DFT results

Formula & System & Functional & Remark & BE(W 4f7/2) relative to the Fermi edge with single-line experimental calibration [eV] & ΔBE(W 4f7/2) vs. the substrate peak [eV] \\
\hline
pristine W(110) & surface W atom (bonded to 10 W, and to O of the adsorbate; 0.1 Å above the adsorbate-free surface's top heavy atom) beside reacted CoCp(CO)2 (split into C6H5CoO (on W) and CO (on W)), adsorbed at an areal density of 0.88/nm² & PBEsol ΔSCF on r2SCAN+rVV10 geometries & its lab check passed, but had no case like this; other products may be lower & 31.41 & 0.02 \\